Computed values

NiGe2 (space group Pnnm) was studied in r2SCAN meta-GGA, where its minimum optical phonon frequency ω_min at the Γ point (imaginary modes negative) equals 65.96 cm-1.
ZrMoRu (space group I4mm) (using the ZrTaRu cell parameters) was studied in HSE06 hybrid DFT, where its calculated band-gap energy equals 0.00 eV.